## heavily silicon-doped BAs (F-43m, 1.1×10²¹ dopant atoms/cm³ on 3.12% of the arsenic sites), regularly spaced neutral dopants, constrained to the pristine r2SCAN cell, no SO coupling
LAK on r2SCAN geometries results
remark: not checked against measurements
depth of E_F below the valence-band edge for rigid undoped-host bands with the same hole count: 0.386 eV
Fermi-level density of states N(E_F) for the same number of holes in rigid host bands: 4.8e+21 per eV per cm³

## amorphous InGaZnO₄ with 6.9 OH/nm², band of the bend of OH bonded to Ga and In (the lower in wavenumber of 2 such; one mode per cell) at the reacting site before the step O-H* + Si(OEt)4 → O-Si(OEt)3* + EtOH, A_cell = 1.2 nm²
PBEsol results
remark: not checked against measurements; one small patch, and a learned potential made the glass; less sure, as it couples to atoms that were held; rough, from few k-points
infrared band strength per cell, summed over the two in-plane axes: 35 km/mol

## decomposition of NiCl₂* to NiCl* + Cl* over Ni/Si-terminated NiSi(111) in the presence of preadsorbed atomic iodine (5.2 atoms/nm²), lateral cell area: 1.16 nm²
rev-vdW-DF2 results
remark: this method missed its lab check on clean surfaces' barriers; the barrier may be too high, as the path starts above the reactants' lowest state; the saddle has no imaginary mode on a rigid slab; the layer rearranges into a higher form than its reference, and a lower one may exist; any barrier to entering the layer is left out; the saddle is mainly another motion than the bond's breaking
E_a,app (from the gas-phase reactant): -2.46 eV

## pristine bixbyite-type Y₂O₃(111), O atom (in C2H5O; bonded to C, and to 2 Y of the surface) of reacted EtOH (split into C2H5O (on Y) and H (on O)), adsorbate coverage of 0.52 per nm²
HSE06 ΔSCF on r2SCAN+rVV10 geometries results
remark: not checked against measurements; other products may be lower
core-level O 1s binding-energy shift relative to O bonded to H and C in gaseous EtOH: -3.35 eV

## AlN (space group P63mc), ordered alloy with Bi on 1 of 8 N sites, wurtzite structure, neutral Al8N7Bi cell of symmetry P3m1, in shear on (10-10) along [-12-10], other stresses relaxed
HSE06 on r2SCAN geometries results
remark: on a coarse k-mesh that may miss the band edges
band gap at the r2SCAN peak stress (highest occupied to lowest unoccupied level, zero if the solute adds carriers): 1.19 eV

## SiH2Cl2 adsorbed on Si-terminated CoSi2(111) precovered with 2.7 Me-amd per nm², 1.49 nm² cell, Me-amd: N,N'-dimethylacetamidinate
optB88-vdW//rev-vdW-DF2 results
remark: the same calculation in rev-vdW-DF2 missed its lab check on clean surfaces; the layer has a lower arrangement that the search missed; the clean surface's cell may differ in width
adsorption energy penalty vs. the clean surface (positive = weaker binding): -0.58 eV

## the reaction Zr(N(CH3)2)* → Zr(CH3NCH2)* + H* on Al-terminated D023-ZrAl3(110)
RPBE//rev-vdW-DF2 results
remark: this method puts whole depositions too far uphill
reaction energy with each species adsorbed separately: 0.63 eV

## Ti5Si3 (space group P63/mcm), Fe migration by the vacancy mechanism, on Ti's site, paired with a vacancy of Ti
optB86b-vdW on r2SCAN geometries results
remark: not checked against measurements
solute–vacancy binding enthalpy at 0 K (positive when the pair is bound): 0.00 eV

## rutile (titania), Ag_Ti center, charge 0, spin 1/2, about D2h symmetry, nucleus: Ag with 6 O at 2.00 to 2.09 Å, part of the defect and with the most spin
HSE06 results
remark: this charge is never the stable one
atomic spin population (Voronoi partitioning): 0.395 electrons
integrated s spin density inside the atomic PAW sphere: -0.003 electrons
l = 1 component of the spin population in the atom's PAW sphere: -0.005 electrons
d contribution to the site's PAW-sphere spin magnetisation: 0.409 electrons

## InGaZnO₄:V (R3m, 11.1% substitution on the Zn site, [V] = 1.4×10²¹ cm⁻³), Ga and Zn on separate crystal planes, periodically arranged neutral dopants, cell fixed to the undoped r2SCAN one, spin-orbit interaction omitted
r2SCAN results
remark: not checked against measurements
doping-induced shift of the lowest level of the split valence band edge (majority spin): -0.187 eV
spectral weight of the lowest level of the split valence band edge (majority spin): 69 %
dopant-induced shift ΔE of the second-lowest sublevel of the majority-spin valence-band edge: 4.058 eV
majority-spin spectral weight of the second-lowest level of the split valence band edge: 14 %

## a-InGaZnO (In:Ga:Zn = 1:1:2), Zn atom (bonded to 4 O; 3.08 Å from the defect) at interstitial H (charge +1; as a hydroxyl; nearest metals Ga at 2.4 Å, Zn at 2.5 Å, Ga at 2.7 Å, Zn at 2.8 Å and In at 2.9 Å)
r2SCAN results
remark: not checked against measurements; a learned potential made the glass; without the cell's charged background, about 0.2 eV higher per unit of positive charge; with the core hole its sign may differ
initial-state ΔBE(Zn 1s) vs. the Zn mean in the defect-free film: 0.23 eV
Zn 1s binding energy shift without final-state effects, relative to the same atom in the absence of the defect: 0.13 eV

## 4H-carborundum, S_C-Cᵢ, 4H polytype, charge +1, spin 1/2, on the hexagonal site of C, about C1 symmetry, nucleus: C with 4 Si at 1.86 to 1.89 Å, 2.69 Å from the atom with the most spin
PBEsol on HSE06 geometries results
¹³C isotropic hyperfine parameter a_iso: 24.6 MHz
¹³C anisotropic hyperfine parameter b (A∥ = a + 2b): 3.07 MHz
atomic spin population (Voronoi partitioning): 0.030 electrons

## a-InGaZnO (In:Ga:Zn = 10:1:1), In atom (bonded to 5 O; 3.97 Å from the defect) at interstitial H (charge -1; as H on metal; nearest metals In at 1.9 Å, In at 2.2 Å, Ga at 2.9 Å, Zn at 2.9 Å and In at 3.1 Å)
r2SCAN results
remark: such values missed their lab check, which had only other elements; a learned potential made the glass; usually not the lowest form at this charge
¹¹⁵In NMR quadrupolar coupling parameter C_Q: -201 MHz
EFG tensor asymmetry: 0.45

## CH₃C(O)₂CHC(C)O(a) → CH₃C(O)₂CHCO(a) + C(a) on the rhodium (100) surface
rev-vdW-DF2 results
remark: not checked against measurements
reaction energy with each species adsorbed separately: -1.08 eV

## wurtzite AlN with Be on 4.17% of the cation sites and Ti on 4.17% of the cation sites, stress-free, one quasi-random Al44Be2Ti2N48 cell, single domain
r2SCAN results
remark: not checked against measurements
stiffness coefficient C11: 393 GPa
stiffness coefficient C12: 138 GPa
stiffness coefficient C13: 110 GPa
stiffness coefficient C33: 362 GPa
stiffness coefficient C44: 120 GPa

## clean Si(001)-(2×1) apart from the reaction site, reaction SiH2Cl* → SiH2* + Cl* (decomposition of an adsorbed fragment; the group's Cl moves to a surface Si atom that is three or more bonds from its site, and its Si atom bonds to a surface Si atom that is two bonds from its site) at the two atoms of one dimer (Si-SiH2Cl and Ge-Cl), lateral cell area of 2.36 nm²
transition-state theory on RPBE//r2SCAN+rVV10 results
remark: r2SCAN+rVV10 missed its lab check on barriers; a state with two lone dangling bonds may have a lower, spin-polarized form; the reference surface relaxed to a lower form
log10 of the rate constant in s⁻¹ at 400 °C: 6.4
log10 of the rate constant in s⁻¹ at 600 °C: 7.7
log10 of the rate constant in s⁻¹ at 800 °C: 8.4
log10 of the rate constant in s⁻¹ at 1000 °C: 9.0